DFT results

- CaYZn4 (Immm, no. 71): r²SCAN+SOC density of states N(E) averaged over approximately E_F ± 0.2 eV 0.525 states/eV per atom
- MgBe2S3 (Cc, no. 9), (010) slab, 10.9 Å film: HSE06 electron affinity (EA) 2.40 eV
- Cs2KIrH6 (Fm-3m, no. 225): HSE06 theoretical widest band gap in the vicinity of the Fermi level 3.959 eV, theoretical occupied-unoccupied gap 3.959 eV
- majindeite (Mg2Mo3O8), silicon dopant on an oxygen site (next to 2 Mg and 2 Mo), 1 in 16: PBEsol ⟨d⟩ from the doped site to its 4 NNs 1.819 angstrom
- In4As3Sb (P1, no. 1), selenium dopant on an antimony site, 1 in 4: r2SCAN cell parameter a 6.214 angstrom, cell length b 7.610 angstrom, length of lattice vector c 11.67 angstrom, ⟨d⟩ from the doped site to its 4 NNs 2.776 angstrom, change in cell volume per atom -0.279 %
- PdAuAg4 (C2/m, no. 12), neutral silver vacancy (next to 7 Ag, 2 Au and 3 Pd), 36-atom cell: HSE06 density of states N(E) averaged over approximately E_F ± 0.4 eV 0.227 states/eV per atom
- Ag7Al (Fm-3m, no. 225), tin dopant on an aluminum site, 1 in 4: HISS density of states N(E) averaged over approximately E_F ± 0.4 eV 0.192 states/eV per atom
- InAl3N3P (Pm, no. 6): HSEsol theoretical widest band gap in the vicinity of the Fermi level 0.629 eV, theoretical occupied-unoccupied gap 0.629 eV